Relaxed structures from a DFT study of the etch step HCl(g) → Cl (on 1 In) + H (on 1 O) (HCl splitting its H-Cl bond, starting over In and O) on fluorinated bixbyite In2O3(111), with 10.1 F per nm²

They can include metastable forms and reference structures, such as a clean host or a free molecule. Learned potentials proposed many of the starting structures, and made any amorphous part.

A slab (ClF18HIn48O63), relaxed in r2SCAN+rVV10 with the first 40 atoms held:
131
Lattice="14.3236 0 0 -7.1618 12.4046 0 0 0 25" pbc="T T F"
O -0.072 6.263 6
O 1.769 9.211 6
O -1.705 9.331 6
O 3.417 6.011 6.369
O -3.668 6.436 6.37
O 0.243 12.359 6.369
O 10.505 0.03 6.508
O 8.788 2.981 6.468
O 1.933 3.287 6.508
O 5.347 3.3 6.468
O 7.343 6.12 6.468
O 9.039 9.083 6.508
In -0.003 8.268 6.784
In 6.966 1.944 6.857
In 9.152 5.06 6.857
In 5.36 5.396 6.857
In -1.804 5.543 6.966
In 3.259 8.071 6.965
In -1.463 11.191 6.966
In 10.611 2.016 7.104
In 3.6 2.203 7.105
In 1.517 5.307 7.093
In 7.267 8.181 7.105
In -3.327 8.433 7.094
In 1.802 11.065 7.093
In 0.326 2.225 7.333
In -5.4 11.005 7.333
In 5.066 11.575 7.333
O 1.904 0.682 7.372
O 12.775 1.308 7.37
O 6.798 10.41 7.373
O 5.116 0.781 7.595
O 11.085 4.04 7.595
O 5.277 7.579 7.595
O -0.346 4.232 7.854
O 3.665 9.989 7.854
O -3.326 10.585 7.854
O 1.596 7.308 8.069
O -1.633 7.364 8.07
O 0.03 10.133 8.069
O 7.246 2.187 8.929
O 5.437 5.048 8.933
O 8.789 5.126 8.923
O 10.548 1.804 9.224
O 3.439 2.37 9.221
O 7.458 8.181 9.23
O -3.923 8.271 9.318
O 1.922 4.91 9.358
O 1.964 11.614 9.362
O 0.322 1.999 9.503
O -5.619 11.155 9.487
O 5.304 11.676 9.47
In 5.362 1.269 9.746
In 12.591 1.349 9.778
In 10.52 4.015 9.757
In 5.613 7.093 9.793
In 6.866 10.197 9.846
In 2.059 0.843 9.872
In 7.154 4.069 9.959
In 0.023 4.188 9.983
In -3.618 10.27 9.984
In 3.548 10.328 9.971
In 8.724 1.14 10.149
In 3.785 4.295 10.126
In 8.939 6.933 10.096
In 1.775 6.987 10.111
In -2.061 7.383 10.114
In 0.227 10.496 10.156
O 5.173 9.052 10.53
O -3.233 12.317 10.5
O -1.923 3.397 10.55
O -0.265 6.319 10.575
O -1.614 9.482 10.562
O 6.843 0.117 10.726
O 10.798 5.895 10.744
O 3.815 6.483 10.741
O 1.812 9.05 10.713
O 5.47 3.084 10.897
O 8.919 3.221 10.956
O 7.073 5.906 10.964
O 12.81 0.939 11.878
O 1.824 0.861 12.008
O 7.171 10.443 11.964
O 0.207 4.06 12.135
O 8.889 7.557 12.101
O -3.893 10.143 12.128
O 3.69 10.798 12.052
O 9.06 0.795 12.235
O 3.337 4.203 12.227
F 1.714 6.485 12.303
O -2.002 7.445 12.442
O 0.144 10.537 12.522
In -1.539 2.958 12.677
F 5.845 7.427 12.671
In -1.791 9.47 12.735
In -3.637 12.217 12.69
In -0.345 6.177 12.776
In 5.304 9.524 12.752
In 3.797 6.387 12.922
In 10.543 6.46 12.926
In 1.963 9.523 12.883
In -7.032 12.401 12.852
In 7.12 0.191 12.988
In 10.955 0.223 13.037
In 4.96 3.082 12.969
F 7.034 3.648 12.962
In 7.436 5.989 13.045
O 5.204 1.044 13.069
In 9.135 2.937 13.066
F -2.151 4.962 13.328
In 8.706 9.264 13.291
O 3.586 8.402 13.431
O 9.239 4.979 13.463
O 11.058 2.249 13.581
In 1.721 3.77 13.569
F 0.281 8.146 13.561
F 5.416 5.202 13.741
F 0.127 2.065 13.925
F -2.3 11.014 14.001
F -5.438 11.39 14.013
F 5.544 11.777 13.999
F -3.854 8.321 14.168
F 7.903 1.734 14.318
F 3.192 2.507 14.281
F 6.803 9.478 14.259
F 2.553 11.242 14.325
F 0.286 5.104 14.474
F 2.842 5.365 14.501
F 7.983 7.289 14.521
H 1.384 11.452 15.227
Cl 0.093 11.55 15.596

A slab (ClF18HIn48O63), relaxed in r2SCAN+rVV10 with the first 40 atoms held:
131
Lattice="14.3236 0 0 -7.1618 12.4046 0 0 0 25" pbc="T T F"
O -0.072 6.263 6
O 1.769 9.211 6
O -1.705 9.331 6
O 3.417 6.011 6.369
O -3.668 6.436 6.37
O 0.243 12.359 6.369
O 10.505 0.03 6.508
O 8.788 2.981 6.468
O 1.933 3.287 6.508
O 5.347 3.3 6.468
O 7.343 6.12 6.468
O 9.039 9.083 6.508
In -0.003 8.268 6.784
In 6.966 1.944 6.857
In 9.152 5.06 6.857
In 5.36 5.396 6.857
In -1.804 5.543 6.966
In 3.259 8.071 6.965
In -1.463 11.191 6.966
In 10.611 2.016 7.104
In 3.6 2.203 7.105
In 1.517 5.307 7.093
In 7.267 8.181 7.105
In -3.327 8.433 7.094
In 1.802 11.065 7.093
In 0.326 2.225 7.333
In -5.4 11.005 7.333
In 5.066 11.575 7.333
O 1.904 0.682 7.372
O 12.775 1.308 7.37
O 6.798 10.41 7.373
O 5.116 0.781 7.595
O 11.085 4.04 7.595
O 5.277 7.579 7.595
O -0.346 4.232 7.854
O 3.665 9.989 7.854
O -3.326 10.585 7.854
O 1.596 7.308 8.069
O -1.633 7.364 8.07
O 0.03 10.133 8.069
O 7.245 2.189 8.927
O 5.437 5.044 8.937
O 8.789 5.132 8.921
O 10.549 1.806 9.221
O 3.443 2.369 9.221
O 7.457 8.179 9.23
O -3.923 8.275 9.319
O 1.923 4.914 9.361
O 1.963 11.611 9.355
O 0.321 2 9.502
O -5.618 11.154 9.488
O 5.306 11.676 9.468
In 5.37 1.26 9.745
In 12.59 1.347 9.783
In 10.523 4.019 9.755
In 5.611 7.091 9.794
In 6.863 10.195 9.845
In 2.056 0.846 9.868
In 7.155 4.071 9.958
In 0.023 4.189 9.984
In -3.619 10.276 9.979
In 3.544 10.329 9.975
In 8.725 1.143 10.129
In 3.784 4.291 10.131
In 8.939 6.936 10.094
In 1.774 6.995 10.118
In -2.058 7.383 10.113
In 0.219 10.495 10.157
O -1.924 3.397 10.549
O 5.17 9.047 10.522
O -3.236 12.323 10.504
O -0.265 6.321 10.58
O -1.622 9.482 10.555
O 6.855 0.109 10.728
O 10.801 5.9 10.745
O 3.815 6.479 10.746
O 1.79 9.063 10.743
O 5.479 3.068 10.901
O 8.92 3.239 10.949
O 7.072 5.905 10.967
O 12.806 0.936 11.879
O 1.812 0.861 12.004
O 7.173 10.435 11.965
O 3.707 10.801 12.042
O 0.204 4.05 12.133
O 8.893 7.566 12.097
O -3.88 10.163 12.134
O 9.075 0.826 12.197
O 3.35 4.174 12.229
F 1.722 6.434 12.295
O -1.995 7.448 12.454
O 0.062 10.531 12.582
In -1.539 2.949 12.678
F 5.847 7.431 12.67
In -1.835 9.479 12.728
In 5.293 9.522 12.747
In -3.651 12.233 12.691
In -0.337 6.175 12.783
In 3.796 6.385 12.929
In 10.546 6.461 12.92
In 1.942 9.555 12.93
In -7.047 12.396 12.851
In 7.202 0.19 13.014
In 4.968 3.039 12.965
F 7.035 3.601 12.99
In 7.432 5.992 13.044
In 10.923 0.209 13.066
O 5.231 0.983 13.105
In 9.153 2.948 13.056
F -2.151 4.962 13.324
In 8.688 9.262 13.3
O 3.575 8.402 13.426
O 9.233 4.989 13.463
O 11.062 2.245 13.587
In 1.725 3.751 13.558
F 0.324 8.117 13.573
F 5.428 5.196 13.718
F 0.133 2.057 13.927
F -5.448 11.389 14.01
F 5.53 11.78 14.009
F -3.862 8.324 14.163
F -2.458 10.904 14.158
F 2.375 11.303 14.187
F 7.982 1.715 14.34
F 3.192 2.458 14.256
F 6.786 9.485 14.264
F 0.295 5.086 14.473
F 2.86 5.333 14.501
F 7.979 7.306 14.513
H -1.422 11.332 15.266
Cl -0.245 11.746 15.696

A slab (ClF18HIn48O63), relaxed in r2SCAN+rVV10 with the first 40 atoms held:
131
Lattice="14.3236 0 0 -7.1618 12.4046 0 0 0 25" pbc="T T F"
O -0.072 6.263 6
O 1.769 9.211 6
O -1.705 9.331 6
O 3.417 6.011 6.369
O -3.668 6.436 6.37
O 0.243 12.359 6.369
O 10.505 0.03 6.508
O 8.788 2.981 6.468
O 1.933 3.287 6.508
O 5.347 3.3 6.468
O 7.343 6.12 6.468
O 9.039 9.083 6.508
In -0.003 8.268 6.784
In 6.966 1.944 6.857
In 9.152 5.06 6.857
In 5.36 5.396 6.857
In -1.804 5.543 6.966
In 3.259 8.071 6.965
In -1.463 11.191 6.966
In 10.611 2.016 7.104
In 3.6 2.203 7.105
In 1.517 5.307 7.093
In 7.267 8.181 7.105
In -3.327 8.433 7.094
In 1.802 11.065 7.093
In 0.326 2.225 7.333
In -5.4 11.005 7.333
In 5.066 11.575 7.333
O 1.904 0.682 7.372
O 12.775 1.308 7.37
O 6.798 10.41 7.373
O 5.116 0.781 7.595
O 11.085 4.04 7.595
O 5.277 7.579 7.595
O -0.346 4.232 7.854
O 3.665 9.989 7.854
O -3.326 10.585 7.854
O 1.596 7.308 8.069
O -1.633 7.364 8.07
O 0.03 10.133 8.069
O 7.246 2.187 8.929
O 5.437 5.048 8.934
O 8.79 5.126 8.923
O 10.548 1.804 9.224
O 3.439 2.37 9.221
O 7.458 8.18 9.23
O -3.923 8.271 9.318
O 1.922 4.911 9.359
O 1.964 11.614 9.361
O 0.322 1.999 9.503
O -5.619 11.155 9.486
O 5.304 11.677 9.47
In 5.361 1.269 9.746
In 12.591 1.349 9.778
In 10.52 4.015 9.758
In 5.613 7.093 9.794
In 6.865 10.196 9.846
In 2.059 0.843 9.872
In 7.154 4.069 9.958
In 0.022 4.188 9.983
In -3.619 10.27 9.984
In 3.548 10.328 9.971
In 8.724 1.14 10.146
In 3.785 4.295 10.127
In 8.939 6.933 10.096
In 1.775 6.988 10.112
In -2.061 7.383 10.114
In 0.227 10.495 10.156
O 5.172 9.051 10.528
O -3.234 12.317 10.501
O -1.924 3.397 10.55
O -0.265 6.32 10.576
O -1.614 9.482 10.563
O 6.843 0.116 10.723
O 10.798 5.895 10.746
O 3.815 6.483 10.741
O 1.812 9.051 10.715
O 5.471 3.084 10.897
O 8.917 3.222 10.956
O 7.072 5.904 10.965
O 12.81 0.939 11.878
O 1.823 0.861 12.008
O 7.17 10.443 11.963
O 3.692 10.798 12.05
O 0.205 4.06 12.135
O 8.888 7.556 12.102
O -3.894 10.141 12.128
O 9.061 0.796 12.23
O 3.336 4.2 12.226
F 1.714 6.482 12.303
O -2.002 7.444 12.445
O 0.142 10.539 12.525
In -1.54 2.956 12.677
F 5.848 7.431 12.667
In -1.792 9.471 12.736
In -3.639 12.215 12.691
In -0.345 6.177 12.776
In 5.304 9.525 12.751
In 3.796 6.388 12.922
In 10.543 6.459 12.926
In 1.964 9.529 12.888
In -7.033 12.4 12.853
In 7.122 0.192 12.982
In 10.951 0.221 13.041
In 4.958 3.078 12.968
F 7.032 3.633 12.974
In 7.436 5.99 13.044
O 5.204 1.04 13.069
In 9.134 2.934 13.066
F -2.152 4.961 13.329
In 8.704 9.262 13.292
O 3.587 8.402 13.431
O 9.236 4.978 13.463
O 11.057 2.248 13.582
In 1.72 3.767 13.568
F 0.283 8.148 13.557
F 5.418 5.205 13.735
F 0.128 2.065 13.926
F -2.305 11.01 14.005
F -5.44 11.39 14.013
F 5.543 11.778 14
F -3.858 8.319 14.17
F 7.914 1.714 14.324
F 3.192 2.505 14.281
F 6.802 9.481 14.261
F 2.541 11.246 14.315
F 0.288 5.105 14.474
F 2.845 5.362 14.501
F 7.978 7.291 14.52
H 1.356 11.459 15.269
Cl 0.069 11.539 15.617

A slab (ClF18HIn48O63), relaxed in r2SCAN+rVV10 with the first 40 atoms held:
131
Lattice="14.3236 0 0 -7.1618 12.4046 0 0 0 25" pbc="T T F"
O -0.072 6.263 6
O 1.769 9.211 6
O -1.705 9.331 6
O 3.417 6.011 6.369
O -3.668 6.436 6.37
O 0.243 12.359 6.369
O 10.505 0.03 6.508
O 8.788 2.981 6.468
O 1.933 3.287 6.508
O 5.347 3.3 6.468
O 7.343 6.12 6.468
O 9.039 9.083 6.508
In -0.003 8.268 6.784
In 6.966 1.944 6.857
In 9.152 5.06 6.857
In 5.36 5.396 6.857
In -1.804 5.543 6.966
In 3.259 8.071 6.965
In -1.463 11.191 6.966
In 10.611 2.016 7.104
In 3.6 2.203 7.105
In 1.517 5.307 7.093
In 7.267 8.181 7.105
In -3.327 8.433 7.094
In 1.802 11.065 7.093
In 0.326 2.225 7.333
In -5.4 11.005 7.333
In 5.066 11.575 7.333
O 1.904 0.682 7.372
O 12.775 1.308 7.37
O 6.798 10.41 7.373
O 5.116 0.781 7.595
O 11.085 4.04 7.595
O 5.277 7.579 7.595
O -0.346 4.232 7.854
O 3.665 9.989 7.854
O -3.326 10.585 7.854
O 1.596 7.308 8.069
O -1.633 7.364 8.07
O 0.03 10.133 8.069
O 7.238 2.198 8.922
O 5.431 5.05 8.934
O 8.788 5.135 8.92
O 10.555 1.813 9.219
O 3.436 2.37 9.224
O 7.458 8.178 9.231
O -3.923 8.276 9.324
O 1.917 4.912 9.362
O 1.969 11.611 9.351
O 0.319 1.996 9.509
O -5.613 11.148 9.489
O 5.309 11.678 9.472
In 5.351 1.277 9.741
In 12.59 1.345 9.798
In 10.52 4.02 9.76
In 5.61 7.094 9.793
In 6.868 10.196 9.849
In 2.057 0.837 9.878
In 7.15 4.078 9.949
In 0.018 4.184 9.99
In -3.609 10.271 9.99
In 3.551 10.325 9.973
In 8.73 1.15 10.099
In 3.779 4.298 10.13
In 8.938 6.936 10.1
In 1.77 6.992 10.116
In -2.064 7.38 10.116
In 0.233 10.479 10.147
O 5.176 9.049 10.526
O -3.23 12.314 10.502
O -1.93 3.391 10.569
O -0.268 6.318 10.575
O -1.608 9.474 10.567
O 6.849 0.111 10.676
O 10.793 5.896 10.746
O 3.811 6.485 10.743
O 1.81 9.056 10.728
O 5.475 3.089 10.902
O 8.904 3.236 10.947
O 7.067 5.904 10.97
O 12.781 0.941 11.906
O 1.822 0.832 12.007
O 7.173 10.442 11.968
O 3.709 10.795 12.042
O 0.199 4.059 12.144
O 8.887 7.555 12.109
O 9.08 0.833 12.169
O 3.32 4.197 12.224
O -3.868 10.14 12.153
F 1.708 6.491 12.311
O -2.015 7.434 12.446
O 0.126 10.553 12.53
In -1.539 2.946 12.702
F 5.847 7.435 12.673
In -1.777 9.458 12.747
In -3.631 12.203 12.704
In -0.353 6.177 12.774
In 5.307 9.525 12.756
In 7.131 0.198 12.873
In 3.79 6.397 12.922
In 10.534 6.443 12.934
In 1.965 9.564 12.918
In -7.043 12.396 12.862
O 5.206 1.03 13.04
In 4.935 3.068 12.966
In 7.432 5.993 13.045
In 10.9 0.186 13.083
In 9.093 2.903 13.055
F 7.021 3.541 13.055
F -2.168 4.944 13.303
In 8.712 9.259 13.306
O 9.217 4.951 13.443
O 3.585 8.41 13.434
F 0.256 8.172 13.544
O 11.023 2.231 13.633
In 1.714 3.775 13.582
F 5.429 5.195 13.691
F 0.152 2.044 13.901
F -2.197 11.019 14.026
F -5.431 11.382 14.019
F 5.521 11.765 14.01
F -3.861 8.304 14.18
F 2.355 11.298 14.203
F 7.905 1.537 14.327
F 3.189 2.496 14.275
F 6.812 9.475 14.264
F 0.305 5.138 14.47
F 2.871 5.354 14.505
F 7.984 7.277 14.529
H 11.524 2.684 15.169
Cl 12.261 3.16 16.162

A slab (ClF18HIn48O63), relaxed in r2SCAN+rVV10 with the first 40 atoms held:
131
Lattice="14.3236 0 0 -7.1618 12.4046 0 0 0 25" pbc="T T F"
O -0.072 6.263 6
O 1.769 9.211 6
O -1.705 9.331 6
O 3.417 6.011 6.369
O -3.668 6.436 6.37
O 0.243 12.359 6.369
O 10.505 0.03 6.508
O 8.788 2.981 6.468
O 1.933 3.287 6.508
O 5.347 3.3 6.468
O 7.343 6.12 6.468
O 9.039 9.083 6.508
In -0.003 8.268 6.784
In 6.966 1.944 6.857
In 9.152 5.06 6.857
In 5.36 5.396 6.857
In -1.804 5.543 6.966
In 3.259 8.071 6.965
In -1.463 11.191 6.966
In 10.611 2.016 7.104
In 3.6 2.203 7.105
In 1.517 5.307 7.093
In 7.267 8.181 7.105
In -3.327 8.433 7.094
In 1.802 11.065 7.093
In 0.326 2.225 7.333
In -5.4 11.005 7.333
In 5.066 11.575 7.333
O 1.904 0.682 7.372
O 12.775 1.308 7.37
O 6.798 10.41 7.373
O 5.116 0.781 7.595
O 11.085 4.04 7.595
O 5.277 7.579 7.595
O -0.346 4.232 7.854
O 3.665 9.989 7.854
O -3.326 10.585 7.854
O 1.596 7.308 8.069
O -1.633 7.364 8.07
O 0.03 10.133 8.069
O 7.257 2.181 8.921
O 5.433 5.05 8.933
O 8.791 5.136 8.921
O 10.565 1.812 9.222
O 3.442 2.367 9.217
O 7.447 8.169 9.24
O 1.922 4.911 9.34
O -3.953 8.268 9.341
O 1.98 11.609 9.367
O 0.309 1.987 9.516
O -5.605 11.153 9.482
O 5.309 11.678 9.485
In 5.385 1.27 9.749
In 12.579 1.335 9.83
In 10.515 4.023 9.752
In 5.605 7.089 9.816
In 6.868 10.19 9.825
In 2.07 0.843 9.862
In 7.149 4.069 9.934
In 0.029 4.192 9.967
In -3.599 10.279 9.963
In 3.554 10.345 10.014
In 8.763 1.14 10.143
In 3.778 4.288 10.125
In 8.914 6.926 10.143
In 1.776 6.985 10.106
In -2.079 7.373 10.109
In 0.229 10.479 10.142
O 5.172 9.064 10.543
O -1.629 9.459 10.514
O -3.209 12.32 10.499
O -1.926 3.403 10.555
O -0.274 6.326 10.577
O 6.903 0.135 10.719
O 3.802 6.467 10.74
O 1.824 9.043 10.707
O 10.784 5.897 10.755
O 5.475 3.083 10.889
O 8.905 3.217 10.931
O 7.08 5.881 10.974
O 7.226 10.437 11.922
O 1.838 0.856 11.992
O 12.75 0.964 11.975
O 0.245 4.079 12.103
O -3.83 10.171 12.126
O 3.671 10.784 12.141
O 9.186 0.861 12.247
O 3.295 4.15 12.201
O 8.822 7.517 12.192
F 1.704 6.521 12.308
O 0.076 10.485 12.41
O -2.031 7.444 12.463
In -1.466 2.981 12.636
F 5.788 7.37 12.598
In -1.779 9.465 12.704
In -3.592 12.252 12.704
In -0.346 6.186 12.774
In 5.332 9.487 12.769
In -7.035 12.402 12.804
In 7.222 0.114 12.936
In 3.779 6.372 12.932
In 10.531 6.431 12.941
In 1.929 9.473 12.888
O 5.278 1.008 13.042
In 9.04 2.915 13.033
In 4.936 3.04 12.953
F 7.013 3.586 13.007
In 7.39 5.944 13.08
In 8.784 9.366 13.157
F -2.121 4.96 13.306
In 10.83 0.061 13.387
O 9.247 4.931 13.404
O 3.583 8.382 13.449
O 11.072 2.459 13.638
In 1.723 3.738 13.57
F 0.252 8.148 13.583
F 5.323 5.1 13.671
F 0.145 2.095 13.925
F 5.676 11.475 13.889
F -2.191 11.002 14.019
F -5.409 11.433 13.986
F 1.861 11.227 14.12
F 3.188 2.422 14.238
F -3.994 8.262 14.205
F 6.964 9.168 14.156
F 7.871 1.587 14.318
F 0.266 5.077 14.456
F 2.812 5.329 14.495
H 11.151 2.356 14.612
F 7.468 6.618 14.915
Cl 10.981 0.528 15.744

A slab (ClF18HIn48O63), relaxed in r2SCAN+rVV10 with the first 40 atoms held:
131
Lattice="14.3236 0 0 -7.1618 12.4046 0 0 0 25" pbc="T T F"
O -0.072 6.263 6
O 1.769 9.211 6
O -1.705 9.331 6
O 3.417 6.011 6.369
O -3.668 6.436 6.37
O 0.243 12.359 6.369
O 10.505 0.03 6.508
O 8.788 2.981 6.468
O 1.933 3.287 6.508
O 5.347 3.3 6.468
O 7.343 6.12 6.468
O 9.039 9.083 6.508
In -0.003 8.268 6.784
In 6.966 1.944 6.857
In 9.152 5.06 6.857
In 5.36 5.396 6.857
In -1.804 5.543 6.966
In 3.259 8.071 6.965
In -1.463 11.191 6.966
In 10.611 2.016 7.104
In 3.6 2.203 7.105
In 1.517 5.307 7.093
In 7.267 8.181 7.105
In -3.327 8.433 7.094
In 1.802 11.065 7.093
In 0.326 2.225 7.333
In -5.4 11.005 7.333
In 5.066 11.575 7.333
O 1.904 0.682 7.372
O 12.775 1.308 7.37
O 6.798 10.41 7.373
O 5.116 0.781 7.595
O 11.085 4.04 7.595
O 5.277 7.579 7.595
O -0.346 4.232 7.854
O 3.665 9.989 7.854
O -3.326 10.585 7.854
O 1.596 7.308 8.069
O -1.633 7.364 8.07
O 0.03 10.133 8.069
O 7.239 2.204 8.912
O 5.425 5.053 8.932
O 8.776 5.152 8.912
O 10.561 1.809 9.206
O 3.428 2.365 9.21
O 7.454 8.182 9.237
O -3.942 8.282 9.346
O 1.904 4.928 9.357
O 1.992 11.599 9.363
O 0.32 1.99 9.506
O -5.603 11.153 9.485
O 5.289 11.669 9.484
In 5.365 1.271 9.732
In 10.511 4.03 9.748
In 12.588 1.346 9.777
In 5.613 7.09 9.799
In 6.87 10.209 9.813
In 2.065 0.839 9.871
In 7.152 4.074 9.951
In 0.017 4.184 9.978
In -3.575 10.281 9.971
In 3.533 10.298 10.025
In 8.736 1.155 10.075
In 3.765 4.288 10.092
In 8.916 6.934 10.141
In 1.742 7.022 10.129
In -2.09 7.381 10.119
In 0.269 10.473 10.168
O -1.934 3.395 10.543
O 5.195 9.06 10.547
O -3.218 12.319 10.497
O -0.29 6.317 10.575
O -1.581 9.473 10.559
O 6.867 0.116 10.663
O 10.763 5.897 10.746
O 3.792 6.493 10.72
O 1.831 9.06 10.801
O 5.456 3.084 10.874
O 8.913 3.246 10.921
O 7.062 5.892 10.971
O 12.809 0.926 11.882
O 7.229 10.479 11.936
O 1.864 0.866 12.004
O 9.132 0.855 12.114
O 0.184 4.043 12.123
O -3.826 10.151 12.12
O 3.286 4.152 12.177
O 8.787 7.528 12.191
O 3.706 10.69 12.178
F 1.7 6.49 12.327
O -2.108 7.442 12.426
O 0.139 10.613 12.537
F 5.76 7.373 12.586
In -1.562 2.958 12.67
In -0.399 6.161 12.749
In -1.7 9.454 12.731
In 5.419 9.515 12.727
In -3.584 12.221 12.699
In 0.157 0.037 12.84
In 3.783 6.263 12.848
In 7.206 0.248 12.868
In 4.939 3.042 12.939
F 7.043 3.561 12.942
In 10.961 0.21 13.048
O 5.252 1.021 13.047
In 9.151 2.913 13.039
In 10.498 6.44 12.953
In 7.386 5.919 13.07
In 8.801 9.369 13.169
In 1.915 9.679 13.208
F -2.166 4.953 13.328
F 0.102 8.171 13.314
O 9.236 4.939 13.434
O 11.07 2.237 13.595
In 1.694 3.747 13.56
O 3.67 8.3 13.562
F 5.341 5.07 13.671
F 0.13 2.053 13.922
F -2.241 10.98 14.017
F -5.404 11.429 14
F 5.611 11.664 13.958
F 3.178 2.467 14.236
F -4.052 8.243 14.249
F 6.944 9.248 14.175
F 2.313 11.647 14.193
F 7.913 1.631 14.29
F 0.27 5.104 14.445
F 2.831 5.334 14.476
H 3.483 8.302 14.53
F 7.388 6.679 14.874
Cl 1.746 9.092 15.57

A slab (ClF18HIn48O63), relaxed in r2SCAN+rVV10 with the first 40 atoms held:
131
Lattice="14.3236 0 0 -7.1618 12.4046 0 0 0 25" pbc="T T F"
O -0.072 6.263 6
O 1.769 9.211 6
O -1.705 9.331 6
O 3.417 6.011 6.369
O -3.668 6.436 6.37
O 0.243 12.359 6.369
O 10.505 0.03 6.508
O 8.788 2.981 6.468
O 1.933 3.287 6.508
O 5.347 3.3 6.468
O 7.343 6.12 6.468
O 9.039 9.083 6.508
In -0.003 8.268 6.784
In 6.966 1.944 6.857
In 9.152 5.06 6.857
In 5.36 5.396 6.857
In -1.804 5.543 6.966
In 3.259 8.071 6.965
In -1.463 11.191 6.966
In 10.611 2.016 7.104
In 3.6 2.203 7.105
In 1.517 5.307 7.093
In 7.267 8.181 7.105
In -3.327 8.433 7.094
In 1.802 11.065 7.093
In 0.326 2.225 7.333
In -5.4 11.005 7.333
In 5.066 11.575 7.333
O 1.904 0.682 7.372
O 12.775 1.308 7.37
O 6.798 10.41 7.373
O 5.116 0.781 7.595
O 11.085 4.04 7.595
O 5.277 7.579 7.595
O -0.346 4.232 7.854
O 3.665 9.989 7.854
O -3.326 10.585 7.854
O 1.596 7.308 8.069
O -1.633 7.364 8.07
O 0.03 10.133 8.069
O 7.236 2.234 8.92
O 5.426 5.04 8.94
O 8.791 5.127 8.927
O 10.515 1.815 9.245
O 3.453 2.365 9.231
O 7.454 8.18 9.233
O -3.918 8.263 9.307
O 1.933 4.915 9.359
O 1.994 11.628 9.365
O 0.324 2.008 9.499
O -5.622 11.153 9.482
O 5.308 11.683 9.468
In 5.362 1.253 9.737
In 12.579 1.361 9.761
In 10.5 4 9.774
In 5.606 7.098 9.78
In 6.861 10.201 9.847
In 2.049 0.843 9.87
In 7.147 4.073 9.955
In 0.031 4.201 9.972
In -3.615 10.263 9.97
In 3.548 10.348 9.978
In 3.787 4.285 10.138
In 8.944 6.934 10.084
In 1.776 6.997 10.11
In -2.057 7.391 10.117
In 0.226 10.528 10.15
In 8.659 1.134 10.194
O -1.911 3.413 10.527
O 5.16 9.055 10.527
O -3.256 12.314 10.526
O 6.826 0.083 10.58
O -0.258 6.333 10.571
O -1.603 9.492 10.574
O 3.818 6.482 10.739
O 1.796 9.066 10.726
O 10.795 5.893 10.754
O 5.484 3.061 10.955
O 8.883 3.234 11.004
O 7.053 5.904 10.964
O 12.831 0.945 11.852
O 1.786 0.845 12.004
O 7.154 10.439 11.966
O 0.231 4.098 12.131
O 8.875 7.551 12.092
O -3.953 10.061 12.083
O 3.698 10.828 12.075
O 3.328 4.194 12.233
O 9.04 0.813 12.282
F 1.725 6.502 12.309
O -2.001 7.468 12.435
In -1.484 2.982 12.642
O 0.147 10.594 12.632
F 5.836 7.449 12.689
In -1.745 9.498 12.733
In 5.286 9.542 12.746
In -3.75 12.09 12.656
In -0.343 6.198 12.77
In 3.817 6.384 12.902
In 10.551 6.455 12.916
In 1.95 9.502 12.884
In -7.06 12.394 12.856
In 10.982 0.279 13.021
In 4.937 3.051 12.985
In 7.46 6.089 13.022
In 9.164 2.951 13.118
O 5.026 0.952 13.233
F -2.145 4.994 13.338
In 8.681 9.24 13.319
F 6.995 2.993 13.373
O 3.586 8.399 13.42
O 11.128 2.308 13.499
O 9.172 4.999 13.46
In 1.729 3.797 13.596
F 5.554 5.119 13.565
F 0.276 8.144 13.569
In 7.687 0.017 13.702
F 0.173 2.106 13.919
F -2.49 10.893 14.03
F -5.466 11.366 14.017
F 5.529 11.855 14.038
H 5.155 0.749 14.189
F -3.894 8.257 14.179
F 6.758 9.535 14.269
F 2.321 11.281 14.25
F 3.222 2.599 14.371
F 0.332 5.152 14.476
F 2.936 5.386 14.506
F 7.956 7.388 14.525
F 8.767 1.633 14.705
Cl 6.459 0.03 15.725
